First-principles data

A Zn atom (neighbours O at 1.96, 1.96, 1.96, 2.06 and 2.50 Å; nearest metal Ga at 2.95 Å) in low-density amorphous structure of InGaZnO4 at 5.53 grams per cubic centimetre (defect-free, quenched sample 8) was studied in r2SCAN ΔSCF (remark: not checked against measurements; a learned potential made the glass), where its Zn 2p core-level shift (CLS) from the mean Zn binding energy in the pristine film equals -0.33 eV.